Computed values

diamond cubic Si, complex formed by C at a substitutional site and H in an interstitial position (C_{Si}–H_{i}), charge 0, spin 1/2, about C3v symmetry, nucleus: Si with 4 Si at 2.31 to 2.35 Å, 2.31 Å from the atom with the most spin, mean of 3 alike / hybrid DFT (HSE06) (remark: the isotropic part lacks core polarization) / ²⁹Si principal hyperfine coupling constant (smallest in magnitude) 13.5 MHz / ²⁹Si principal hyperfine coupling constant (intermediate in magnitude) 14.1 MHz / ²⁹Si principal hyperfine coupling constant of largest magnitude 16.6 MHz